{"compound": "second transition state in the aqueous cleavage of the Sc-O bond of Sc(OH)2(H2O)-OSc(OH)2(H2O) (a cluster model of Sc2O3) by H2O2 (keeping its O-O bond)", "system": "3 further explicit waters, etchant at 1 mol/L, a path on which the metal first binds the new group; at this point: H transfer", "method": "B3LYP-D4/C-PCM", "Sc-O distance (bond to the leaving group) [Å]": 2.148, "magnitude of the imaginary frequency [cm-1]": 650}
{"compound": "transition state in the aqueous cleavage of the Sc-O bond of Sc(OH)2(H2O)-OSc(OH)2(H2O) (a cluster model of Sc2O3) by OH⁻", "system": "3 further explicit waters, etchant at 1 mol/L, hydrolysis; at this point: Sc-O breaks", "method": "B3LYP-D4/C-PCM", "Sc-O distance (bond to the leaving group) [Å]": 3.024, "magnitude of the imaginary frequency [cm-1]": 99}
{"compound": "gaseous ScOBr⁺", "system": "doublet, cation of: bromooxoscandium", "method": "ωB97X-D3(BJ)", "Sc-O distance [Å]": 1.676, "Sc-Br distance [Å]": 2.476, "Br-Sc-O angle [degrees]": 73}
{"compound": "second TS in the aqueous Sc-O bond-breaking reaction between HF and the Sc(OH)2(H2O)-OSc(OH)2(H2O) cluster model of Sc2O3", "system": "3 further explicit waters, etchant at 1 mol/L, a path on which the metal first binds the new group; at this point: 2 H transfers", "method": "B3LYP-D4/C-PCM", "Sc-O distance (bond to the leaving group) [Å]": 2.359, "magnitude of the imaginary frequency [cm-1]": 1149}